DFT (LDA) run on ordered Si0.5Ge0.5 (P63/mmc), P = 4.5 GPa finished: atomic volume = 16.5 Å3/atom